Task: estimate the r2SCAN+rVV10 result for pentakis(dimethylamido)tantalum adsorbed on a full inhibitor layer of butanethiol (bound by BuSH → C4H9* + S* + ½ H2; 2.7 per nm²), less one molecule per cell, on W (110), bare (supercell area of 1.48 nm²) (remark: the inhibitors move aside, over an unknown barrier).
Answer: shortest H–W distance between the molecule and the surface (H in the molecule, W in the surface) 2.35 angstrom, vertical distance of the precursor's Ta above the undisturbed layer's highest heavy atom 1.2 angstrom and Bader net charge of the adsorbate -0.02 e